Calculated properties

Within PBEsol + harmonic transition-state theory on rescaled r2SCAN geometries and vibrations, diffusion of interstitial Ar in tantalum(IV) carbide (TaC) (No. 225) (in its equilibrium configuration Ar kicks out a host C atom and occupies its site) (remark: not checked against measurements; the small cell strains the interstitial, raising its energy; the small cell strains the saddle, raising its energy; a lower path may have been missed; most of the impurity would be trapped at vacancies, so a measured diffusivity would be lower) is found to have a log10 diffusivity (m²/s, T = 100 °C) of -53.6, a log10 diffusivity (m²/s, T = 400 °C) of -33.2, a log10 diffusivity (m²/s, T = 800 °C) of -23.7, a diffusion activation energy Q (from the slope of the Arrhenius plot at 400 °C) of 3.39 eV and a log10 D0 (D0 in m²/s, T = 400 °C) of -7.8. Br migration by the interstitial mechanism in TiAlN2 (I41/amd) (at rest Br takes a site of N and pushes that atom out, in the fastest direction, within the (001) plane) was studied in r2SCAN+rVV10 + harmonic transition-state theory on rescaled r2SCAN geometries and vibrations (remark: not checked against measurements; the small cell strains the interstitial, raising its energy; the small cell strains the saddle, raising its energy; one saddle of the network is mostly a move of host atoms, with an assumed prefactor; a lower path may have been missed; most of the impurity would be trapped at vacancies, so a measured diffusivity would be lower), where its log10 diffusivity (m²/s, T = 100 °C) equals -63.5, its log10 diffusivity (m²/s, T = 400 °C) equals -38.6, its log10 diffusivity (m²/s, T = 800 °C) equals -27.0, its diffusion activation energy Q (from the slope of the Arrhenius plot at 400 °C) equals 4.14 eV and its log10 D0 (D0 in m²/s, T = 400 °C) equals -7.6. Diffusion of interstitial O in titanium(IV) carbide (TiC) (No. 225) (in its equilibrium configuration O kicks out a host C atom and occupies its site) was studied in r2SCAN+rVV10 + harmonic transition-state theory on rescaled r2SCAN geometries and vibrations (remark: not checked against measurements; a lower path may have been missed; most of the impurity would be trapped at vacancies, so a measured diffusivity would be lower), where its log10 diffusivity (m²/s, T = 100 °C) equals -65.6, its log10 diffusivity (m²/s, T = 400 °C) equals -39.8, its log10 diffusivity (m²/s, T = 800 °C) equals -27.9, its diffusion activation energy Q (from the slope of the Arrhenius plot at 400 °C) equals 4.28 eV and its log10 D0 (D0 in m²/s, T = 400 °C) equals -7.8. Within PBEsol + harmonic transition-state theory on rescaled r2SCAN geometries and vibrations, diffusion of interstitial B in divanadium nitride (V2N) (No. 162) (direction of minimum diffusion coefficient: [001]) (remark: not checked against measurements; the lowest interstitial has a host atom off its site, which may take a high barrier to reach; in the undisturbed crystal it would dissolve less, bind to vacancies more strongly and perhaps move faster; one saddle of the network is mostly a move of host atoms, with an assumed prefactor) is found to have a log10 diffusivity (m²/s, T = 100 °C) of -45.0, a log10 diffusivity (m²/s, T = 400 °C) of -27.7, a log10 diffusivity (m²/s, T = 800 °C) of -19.7, a diffusion activation energy Q (from the slope of the Arrhenius plot at 400 °C) of 2.87 eV and a log10 D0 (D0 in m²/s, T = 400 °C) of -6.2. B migration by the interstitial mechanism in Pd2Si (P-62m) (in the fastest direction, nearly isotropic) was studied in r2SCAN + harmonic transition-state theory (remark: not checked against measurements), where its log10 diffusivity (m²/s, T = 100 °C) equals -22.9, its log10 diffusivity (m²/s, T = 400 °C) equals -15.5, its log10 diffusivity (m²/s, T = 800 °C) equals -12.2, its diffusion activation energy Q (from the slope of the Arrhenius plot at 400 °C) equals 1.21 eV and its log10 D0 (D0 in m²/s, T = 400 °C) equals -6.4. Within r2SCAN+rVV10 + harmonic transition-state theory on rescaled r2SCAN geometries and vibrations, diffusion of interstitial O in tungsten mononitride (WN) (No. 221) (in its equilibrium configuration O kicks out a host N atom and occupies its site) (remark: not checked against measurements; the lowest interstitial has a host atom off its site, which may take a high barrier to reach; in the undisturbed crystal it would dissolve less, bind to vacancies much more strongly and perhaps move faster; the barrier for three-dimensional diffusion is at rougher settings; one hop wasn't confirmed by a DFT saddle, so a barrier may be higher; a lower path may have been missed; reaching this path from the most stable site may cost more) is found to have a log10 diffusivity (m²/s, T = 100 °C) of -85.8, a log10 diffusivity (m²/s, T = 400 °C) of -50.6, a log10 diffusivity (m²/s, T = 800 °C) of -34.3, a diffusion activation energy Q (from the slope of the Arrhenius plot at 400 °C) of 5.85 eV and a log10 D0 (D0 in m²/s, T = 400 °C) of -6.8. an added hydrogen atom in amorphous W64B20N16 (averaged over the simulated samples, no tunneling contribution) was studied in RPBE + harmonic transition-state theory on rescaled r2SCAN geometries and vibrations (remark: not checked against measurements; for H in metallic glasses such barriers are mostly above the measured ones; a learned potential made the glass; may be off by several orders of magnitude), where its log₁₀[D(25 °C)/(m²/s)] equals -21.0, its log₁₀[D(100 °C)/(m²/s)] equals -18.1 and its log₁₀[D(400 °C)/(m²/s)] equals -12.9. Diffusion of interstitial N in molybdenum hemicarbide (Mo2C) (No. 60) (N sitting on an C site, C displaced, lowest-diffusivity direction, parallel to [100]) was studied in RPBE + harmonic transition-state theory on rescaled r2SCAN geometries and vibrations (remark: not checked against measurements; the lowest interstitial has a host atom off its site, which may take a high barrier to reach; in the undisturbed crystal it would dissolve less, bind to vacancies more strongly and perhaps move faster; one saddle of the network is mostly a move of host atoms, with an assumed prefactor; most of the impurity would be trapped at vacancies, so a measured diffusivity would be lower; reaching this path from the most stable site may cost more), where its log10 diffusivity (m²/s, T = 100 °C) equals -38.9, its log10 diffusivity (m²/s, T = 400 °C) equals -24.7, its log10 diffusivity (m²/s, T = 800 °C) equals -18.1, its diffusion activation energy Q (from the slope of the Arrhenius plot at 400 °C) equals 2.36 eV and its log10 D0 (D0 in m²/s, T = 400 °C) equals -7.0. Within r2SCAN + harmonic transition-state theory, diffusion of interstitial O in tantalum diboride (TaB2) (No. 191) (direction of maximum diffusivity, which lies in the (001) plane) (remark: not checked against measurements; the real crystal is probably full of vacancies, unlike this ideal one; a lower path may have been missed; most of the impurity would be trapped at vacancies, so a measured diffusivity would be lower) is found to have a log10 diffusivity (m²/s, T = 100 °C) of -19.0, a log10 diffusivity (m²/s, T = 400 °C) of -13.6, a log10 diffusivity (m²/s, T = 800 °C) of -11.1, a diffusion activation energy Q (from the slope of the Arrhenius plot at 400 °C) of 0.90 eV and a log10 D0 (D0 in m²/s, T = 400 °C) of -6.9. Diffusion of interstitial H in hafnium diboride (HfB2) (No. 191) (tunnelling ignored, direction of most rapid transport, along the (001) planes) was studied in r2SCAN + harmonic transition-state theory (remark: not checked against measurements), where its log10 diffusivity (m²/s, T = 100 °C) equals -14.5, its log10 diffusivity (m²/s, T = 400 °C) equals -11.1, its log10 diffusivity (m²/s, T = 800 °C) equals -9.5, its diffusion activation energy Q (from the slope of the Arrhenius plot at 400 °C) equals 0.57 eV and its log10 D0 (D0 in m²/s, T = 400 °C) equals -6.8. Diffusion of interstitial S in titanium disilicide (TiSi2) (No. 63) (kick-out path with S replacing lattice Si, fastest axis [001]) was studied in RPBE + harmonic transition-state theory on rescaled r2SCAN geometries and vibrations (remark: not checked against measurements; an unconverged hop may be higher; most of the impurity would be trapped at vacancies, so a measured diffusivity would be lower), where its log10 diffusivity (m²/s, T = 100 °C) equals -16.7, its log10 diffusivity (m²/s, T = 400 °C) equals -12.1, its log10 diffusivity (m²/s, T = 800 °C) equals -10.0, its diffusion activation energy Q (from the slope of the Arrhenius plot at 400 °C) equals 0.76 eV and its log10 D0 (D0 in m²/s, T = 400 °C) equals -6.5. Br migration by the interstitial mechanism in RuAl (Pm-3m) was studied in r2SCAN+rVV10 + harmonic transition-state theory on rescaled r2SCAN geometries and vibrations (remark: not checked against measurements; the small cell strains the interstitial, raising its energy; the small cell strains the saddle, raising its energy; most of the impurity would be trapped at vacancies, so a measured diffusivity would be lower), where its log10 diffusivity (m²/s, T = 100 °C) equals -17.4, its log10 diffusivity (m²/s, T = 400 °C) equals -12.4, its log10 diffusivity (m²/s, T = 800 °C) equals -10.2, its diffusion activation energy Q (from the slope of the Arrhenius plot at 400 °C) equals 0.82 eV and its log10 D0 (D0 in m²/s, T = 400 °C) equals -6.3. Within RPBE + harmonic transition-state theory on rescaled r2SCAN geometries and vibrations, Ar migration by the interstitial mechanism in Ru (P63/mmc) (in the slowest direction, along [001]) (remark: not checked against measurements; the small cell strains the interstitial, raising its energy; the small cell strains the saddle, raising its energy; most of the impurity would be trapped at vacancies, so a measured diffusivity would be lower) is found to have a log10 diffusivity (m²/s, T = 100 °C) of -18.8, a log10 diffusivity (m²/s, T = 400 °C) of -13.2, a log10 diffusivity (m²/s, T = 800 °C) of -10.7, a diffusion activation energy Q (from the slope of the Arrhenius plot at 400 °C) of 0.92 eV and a log10 D0 (D0 in m²/s, T = 400 °C) of -6.3. Diffusion of interstitial S in dinickel silicide (Ni2Si) (No. 62) (direction of minimum diffusion coefficient: [001]) was studied in PBEsol + harmonic transition-state theory on rescaled r2SCAN geometries and vibrations (remark: not checked against measurements; the small cell strains the interstitial, raising its energy; the small cell strains the saddle, raising its energy; an unconverged hop may be higher; most of the impurity would be trapped at vacancies, so a measured diffusivity would be lower), where its log10 diffusivity (m²/s, T = 100 °C) equals -14.0, its log10 diffusivity (m²/s, T = 400 °C) equals -11.0, its log10 diffusivity (m²/s, T = 800 °C) equals -9.6, its diffusion activation energy Q (from the slope of the Arrhenius plot at 400 °C) equals 0.50 eV and its log10 D0 (D0 in m²/s, T = 400 °C) equals -7.3. Within PBEsol + harmonic transition-state theory on rescaled r2SCAN geometries and vibrations, an added nitrogen atom in amorphous W4N (averaged over the simulated samples, no tunneling contribution) (remark: not checked against measurements; the glass itself settled at a site, which makes this unsure; the glass itself settled at a saddle, which makes this unsure; exchange with the host's own atoms wasn't searched, and may be easier; for H in metallic glasses such barriers are mostly above the measured ones; a learned potential made the glass; may be off by several orders of magnitude) is found to have a log₁₀[D(25 °C)/(m²/s)] of -42.0, a log₁₀[D(100 °C)/(m²/s)] of -34.9 and a log₁₀[D(400 °C)/(m²/s)] of -22.2. Diffusion of interstitial Ar in tantalum heminitride (Ta2N) (No. 162) (direction of maximum diffusivity, which lies in the (001) plane) was studied in r2SCAN + harmonic transition-state theory (remark: not checked against measurements; the lowest interstitial has a host atom off its site, which may take a high barrier to reach; in the undisturbed crystal it would dissolve less, bind to vacancies more strongly and perhaps move faster; the small cell strains the saddle, raising its energy; most of the impurity would be trapped at vacancies, so a measured diffusivity would be lower), where its log10 diffusivity (m²/s, T = 100 °C) equals -20.6, its log10 diffusivity (m²/s, T = 400 °C) equals -14.6, its log10 diffusivity (m²/s, T = 800 °C) equals -11.8, its diffusion activation energy Q (from the slope of the Arrhenius plot at 400 °C) equals 0.99 eV and its log10 D0 (D0 in m²/s, T = 400 °C) equals -7.2. Within RPBE + harmonic transition-state theory on rescaled r2SCAN geometries and vibrations, an added chlorine atom in amorphous Ta50Si20N30 (averaged over the simulated samples, no tunneling contribution) (remark: not checked against measurements; a site's energy may be too low, if the glass itself settled; a most stable site has a host atom moved to another place, and a lower one may have been missed; mostly host atoms move at a saddle, so the prefactor is poor; a lower path may have been missed; the glass itself settled at a site, which makes this unsure; the chain of hops may not join up in DFT; for H in metallic glasses such barriers are mostly above the measured ones; a learned potential made the glass; may be off by several orders of magnitude) is found to have a log₁₀[D(25 °C)/(m²/s)] of -68.4, a log₁₀[D(100 °C)/(m²/s)] of -56.0 and a log₁₀[D(400 °C)/(m²/s)] of -34.1. Within r2SCAN + harmonic transition-state theory, an added bromine atom in amorphous Ti42Si8N50 (averaged over the simulated samples, no tunneling contribution) (remark: not checked against measurements; the glass itself settled at a site, which makes this unsure; a most stable site has a host atom moved to another place, and a lower one may have been missed; an unconverged hop may be higher; leaves out a cell with no converged saddle; for H in metallic glasses such barriers are mostly above the measured ones; a learned potential made the glass; may be off by several orders of magnitude) is found to have a log₁₀[D(25 °C)/(m²/s)] of -89.6, a log₁₀[D(100 °C)/(m²/s)] of -73.0 and a log₁₀[D(400 °C)/(m²/s)] of -43.6.